We ran harmonic transition-state theory on r²SCAN+rVV10//rev-vdW-DF2 on the conversion of adsorbed RuCl4 and adsorbed AlCl3 into adsorbed AlCl4 and adsorbed RuCl3 on Al-terminated RuAl(100) (remark: the same calculation in rev-vdW-DF2 missed its lab check on barriers; a bond is so stretched that an adsorbate may be little more than its pieces; close to its periodic image, so may depend on the cell's size) and found that its log10 of the backward rate constant in s⁻¹ (300 °C, per site at unit coverages) is 1.0.
We ran HSE06 on titanium at an interstitial site in diamond cubic Si (spin magnetic moments of 3 and 2 μB in charge states +1 and 0, respectively) (remark: this level is far from its measurements; from an extrapolated curve; such barriers missed their lab check, and real ones can be far lower) and found that its classical capture barrier from the configuration-coordinate curves (electron capture at charge +1) is 0.01 eV.
When H loss from cyclo[CCH(O)CH$_2$CH$_2$CHCHCH$_2$CH$_2$]* to the surface, giving cyclo[CCH(O)CH$_2$CH$_2$CCHCH$_2$CH$_2$]* + H*, on Ir(111) is calculated with RPBE//rev-vdW-DF2 (remark: not checked against measurements), the reaction energy (each species adsorbed separately) is -0.51 eV.
We ran harmonic transition-state theory on optB88-vdW//rev-vdW-DF2 on the reaction Mo((CH3)3CN)2(N(CH3)2)2* → Mo((CH3)3CN)2(CH3NCH2)(N(CH3)2)* + H* on Mo(110) precovered with 9.1 NH per nm² (A = 1.75 nm²) (remark: the same calculation in rev-vdW-DF2 missed its lab check on clean surfaces' barriers; the layer rearranges into a higher form than its reference, and a lower one may exist; may be too fast, as any rise to the separated fragments isn't counted) and found that its log10 of the reaction probability per collision from the gas (300 °C, if the layer doesn't block it) is -11.0.
We ran harmonic transition-state theory on RPBE//rev-vdW-DF2 on the reaction CHCHCHC* → CHCHC* + CH* on Si-terminated Mo3Si(110) and found that its log10 of the forward rate constant in s⁻¹ (200 °C) is -1.4, its log10 of the forward rate constant in s⁻¹ (300 °C) is 1.1, its log10 of the forward rate constant in s⁻¹ (400 °C) is 2.9 and its log10 of the backward rate constant in s⁻¹ (300 °C, per site at unit coverages) is 1.6.
When vapor-phase Sr(OH) splitting into one strontium atom and OH is calculated with ωB97M-V//ωB97X-D3(BJ) (remark: not checked against measurements), the bond dissociation energy at 0 K is 3.93 eV.
We ran ωB97M-V//ωB97X-D3(BJ) on the gas-phase dissociative ionization e⁻ + BMe2(OSiMe3) → BMe(OSiMe3) + CH3⁺ + 2 e⁻ (remark: not checked against measurements) and found that its thermochemical threshold energy at 0 K is 14.12 eV.
We ran r2SCAN on layered hexagonal (held flat) GaN with In on 4.17% of the cation sites (stress-free, one quasi-random Ga46In2N48 cell) (remark: not checked against measurements) and found that its lattice constant a is 3.318 Å and its lattice constant c is 4.772 Å.
When CaCu5-type SrPt$_5$ (structure optimized with r2SCAN) is calculated with HSE06 + Boltzmann transport with a constant relaxation time (remark: the same calculation in r2SCAN missed its lab check on Hall coefficients for a constant mean free path; the mean Hall coefficient's sign depends on the scattering that is assumed), the ordinary weak-field Hall coefficient at 295 K (negative if electron-like) (field along a) is 0.123 ×10⁻¹⁰ m³/C, the ordinary weak-field Hall coefficient at 295 K (negative if electron-like) (field along c) is 1.72 ×10⁻¹⁰ m³/C and the ordinary weak-field Hall coefficient at 295 K (negative if electron-like) (averaged over directions) is 0.654 ×10⁻¹⁰ m³/C.
We ran HSE06 on V_O with added N near the a-Al$_2$O$_3$/a-InGaZnO$_4$ interface (1.4 Å deep in a-Al$_2$O$_3$, measured from interface 2) (remark: one site in one model; a nearby site is lower; a lower state of another sort isn't counted; a lower structure may be missing; includes a wider rearrangement of the stack; not checked against measurements) and found that its binding energy (positive if bound) relative to a free N atom (Fermi level at the VBM of amorphous InGaZnO4) is 2.86 eV and its binding energy (positive if bound) relative to a free N atom (Fermi level at mid-gap of amorphous InGaZnO4) is 1.55 eV.
When a free-standing 1.35 nm thick (110) film of Rh (space group Fm-3m) (10 atomic layers, 300 K, current along [001]) is calculated with RPBE on rescaled r²SCAN geometries (remark: not checked against measurements; functionals differ widely on its moments), the ballistic conductance per width is 23.9 G₀/nm, the ballistic conductance per cross-sectional area is 1.36 ×10¹⁵ S/m², the ratio to the bulk's ballistic conductance per area is 0.584 and the ratio to the bulk's conductivity (at the same constant relaxation time) is 0.354.
When the reaction aniline → NHPh* + H* (by N-H scission, on the surface's metal atoms) on (2×2) oxygen-covered Ru(0001) surface (¼ ML in threefold hcp sites) (lateral cell area 1.01 nm², under 10 Pa of gas) is calculated with transition-state theory on r²SCAN+rVV10 (remark: this method missed its lab check on sticking probabilities; assumes that the H is carried off; with estimated vibrations), the log10 of the net rate per site in s⁻¹, ignoring competing reactions (150 °C) is -3.4, the log10 of the net rate per site in s⁻¹, ignoring competing reactions (250 °C) is -0.3, the log10 of the net rate per site in s⁻¹, ignoring competing reactions (350 °C) is 1.3 and the log10 of the net rate per site in s⁻¹, ignoring competing reactions (450 °C) is 1.2.
We ran r²SCAN+rVV10 on SiMe3Cl adsorbed on α-quartz SiO2(0001) with 9.7 geminal silanols per nm² (molecular adsorption, coverage 0.70 nm⁻²) and found that its deformation energy of the surface is 0.02 eV, its deformation energy of the adsorbate is 0.01 eV, its interaction energy of the deformed adsorbate and surface is -0.43 eV and its nonlocal dispersion term of the adsorption energy is -0.26 eV.
We ran optB88-vdW//rev-vdW-DF2 on breakdown of COOH already adsorbed on Al/Ni-terminated NiAl(110) into CO* and OH* (remark: the same calculation in rev-vdW-DF2 missed its lab check) and found that its activation barrier from the adsorbed reactant is 0.50 eV.
When SF$_4$-adsorbed hydroxylated m-HfO$_2$ ($\bar{1}$11) surface, 2.3 bridging and 2.3 terminal OH groups/nm² (molecular adsorption, coverage 0.76 nm⁻²) is calculated with r²SCAN+rVV10 (remark: partly dissociated, with a bond stretched by over 18%; at best metastable, as a reacted form is lower in r2SCAN+rVV10), the deformation energy of the surface is 0.69 eV, the deformation energy of the adsorbate is 1.13 eV, the interaction energy of the deformed adsorbate and surface is -3.09 eV, the nonlocal dispersion term of the adsorption energy is -0.27 eV, the zero-point energy change on adsorption is 0.02 eV and the highest harmonic wavenumber of the adsorbate is 842 cm-1.
We ran PBEsol on the Σ9 (114)[1-10] symmetric tilt grain boundary in rock-salt TiN (remark: not checked against measurements) and found that its grain boundary energy is 2.729 J/m².
When [Al(C$_2$H$_3$O$_2$)$_2$(H$_2$O)$_4$]+ in water (octahedral, singlet, ligand bound by 2 carboxyl O; ligand, in any protonation state: acetate) is calculated with B3LYP-D4/C-PCM with no outer waters, the highest harmonic wavenumber is 3810 cm-1.
We ran rev-vdW-DF2 on r²SCAN+rVV10 geometries on one Cu atom on free-standing pristine graphene sheet under 6% biaxial tension (remark: the same calculation in r2SCAN+rVV10 missed its lab check) and found that its binding energy (at its deepest site, against the free atom, positive if bound) is 0.63 eV and its energy relative to the free atom (at the transition state for passing through) is 4.10 eV.
When LiNbO3 (space group R3c) (LiNbO3-type structure, in shear on (11-20) along [1-100], other stresses relaxed) is calculated with r2SCAN, the true shear stress (at 17.5% shear strain) is 9.11 GPa, the true shear stress (at 19.2% shear strain) is 8.86 GPa and the true shear stress (at 21% shear strain) is 6.84 GPa.
When a Ta atom (bonded to 5 F, and to Cu of the surface) of intact adsorbed TaF5 on bare (111)-oriented copper surface (surface coverage 1.14 nm⁻²) is calculated with r²SCAN+rVV10, the shortest bond length Ta-F is 1.84 Å, the longest bond length Ta-F is 1.91 Å, the bond length Ta-Cu (to the surface) is 2.95 Å and the height above the adsorbate-free surface's top heavy atom is 2.8 Å.
When the gas-phase dissociative electron attachment e⁻ + ZrMeF → ZrMe + F⁻ is calculated with r²SCAN-D4//ωB97X-D3(BJ) (remark: not checked against measurements; a ground state's spin is unsure), the thermochemical threshold energy at 0 K is 3.53 eV.
When Pt(MeCp)Me3 adsorbed on bare Co(0001) (coverage 1.19 per nm², intact) is calculated with rev-vdW-DF2 (remark: the same calculation in r2SCAN+rVV10 missed its lab check; at best metastable, as a reacted form is lower in r2SCAN+rVV10), the adsorption energy (negative if bound) is -0.99 eV.
When diffusion of the Al self-interstitial along the coincidence interface of CoAl(110) with Si-terminated 3C-SiC(111) (near-coincidence 8:11 cell, rotated through 12.4°, SiC layer under 3.1% and -3.3% in-plane strain) is calculated with r2SCAN (remark: this method missed its lab check; an idealized interface; metastable, as the host can rebuild around the defect; the host has moments that may be an artifact; not relaxed in its magnetic state; the defect's lowest form includes an antisite, and might come apart; the interface was relaxed in a higher electronic state), the segregation energy from the same defect in bulk CoAl (negative if bound) is -5.13 eV.
When the gas-phase dissociative ionization e⁻ + Fe(acac)2 → Fe(acac)⁺ + acac + 2 e⁻ (acac: acetylacetonato) is calculated with ωB97M-V//ωB97X-D3(BJ) (remark: not checked against measurements), the thermochemical threshold energy at 0 K is 10.98 eV.
When the etch step (*Ge)2(*GeH)GeH + HF(g) + H2O(g) → (*Ge)2GeHF + *GeH2 + H2O(g) (HF breaking the Ge-Ge dimer bond, with H2O as the proton's relay) on hydrogen-passivated Ge(100)-2×1 surface with one hydrogen atom on each dimer atom (in-plane cell area of 1.28 nm²) is calculated with HSE06-D3(BJ)//r²SCAN+rVV10 with a ωB97M-V cluster correction (remark: r2SCAN+rVV10 missed its lab check on barriers), the activation barrier (from the adsorbed state) is 1.61 eV, the transition-state energy (relative to the separated reactants) is 0.91 eV and the reverse barrier (from the adsorbed products) is 1.58 eV.
We ran r2SCAN on an O atom (bonded to 2 In, 1 Ga and 1 Zn; 3.87 Å from the defect) at interstitial H (charge +1; as a hydroxyl; nearest metals Zn at 2.5 Å, In at 2.6 Å, Ga at 3.0 Å, In at 3.0 Å and In at 3.2 Å) in glassy InGaZnO$_4$ (remark: such values missed their lab check; a learned potential made the glass; includes a lasting rearrangement of the glass) and found that its quadrupole coupling C_Q of ¹⁷O is -3.06 MHz and its field-gradient asymmetry η is 0.56.
When gaseous GaF(OH)2⁺ (doublet, cation of: fluorodihydroxogallium) is calculated with ωB97X-D3(BJ), the zero-point energy is 0.731 eV, the lowest harmonic wavenumber is 103 cm-1 and the highest harmonic wavenumber is 3839 cm-1.
When atomic site-swapping disorder in orthorhombic Ni$_2$Si (space group #62) (long-range atomic order 0.74, ordered limit 1, random limit 0) is calculated with r²SCAN on PBEsol geometries (remark: a cell changed shape, which a film might not allow), the rough share of the projected density of states at the Fermi level (on Si) is 6 % and the rough share of the projected density of states at the Fermi level (on Ni) is 94 %.
When polar orthorhombic (Pca21) HfO2 with Sc on 6.25% of the cation sites, compensating vacancies on 1.56% of the O sites and uncompensated vacancies on 1.56% of the O sites (stress-free, one quasi-random Hf30Sc2O62 cell, uniform polarization reversal with oxygen crossing the cation planes, through Pbcm) is calculated with r²SCAN+rVV10 (remark: not checked against measurements), the switching barrier is 166.4 meV per formula unit, the energy of the reversed state relative to the start, with the dopants left in place is 11.9 meV per formula unit and the spontaneous polarization (half the charge switched along c) is 67.4 μC/cm².
When hexagonal Zr$_5$Sn$_3$P (space group #193) (structure optimized with r2SCAN) is calculated with r²SCAN + SOC + Boltzmann transport with a constant mean free path (remark: the same calculation in r2SCAN missed its lab check; a component's sign depends on the scattering that is assumed), the ordinary weak-field Hall coefficient at 295 K (negative if electron-like) (field along a) is 9.23 ×10⁻¹⁰ m³/C, the ordinary weak-field Hall coefficient at 295 K (negative if electron-like) (field along c) is 0.214 ×10⁻¹⁰ m³/C and the ordinary weak-field Hall coefficient at 295 K (negative if electron-like) (averaged over directions) is 6.23 ×10⁻¹⁰ m³/C.
We ran HSE06 (relaxed in HSE06) on the F dopant at the O site of amorphous In-Ga-O with cation ratio In:Ga = 1:2 (former O site (originally 3 × Ga at 1.90/1.90/1.97 Å, 1 × In at 2.54 Å), E$_F$ at CB edge, vs. 1/2 F$_2$ and 1/2 O$_2$) (remark: a learned potential made the glass; not checked against measurements; one site in one model; includes a lasting rearrangement of the glass) and found that its formation energy (charge -1) is 1.94 eV.
When an In atom (bonded to 6 O; 2.96 Å from the defect) at interstitial H (charge -1; as H on metal; nearest metals In at 2.0 Å, In at 2.0 Å, In at 2.5 Å, In at 3.0 Å and Zn at 3.1 Å) in non-crystalline In–Ga–Zn oxide with [In]:[Ga]:[Zn] = 10:1:1 is calculated with r2SCAN (remark: such values missed their lab check, which had only other elements; a learned potential made the glass; usually not the lowest form at this charge), the quadrupole coupling C_Q of ¹¹⁵In is -135 MHz and the field-gradient asymmetry η is 0.86.